First-principles data

At the r2SCAN+rVV10 level, K2NaLaBr6 (space group P21/c) shows an energy spacing of the two uppermost valence bands of 0.00 eV.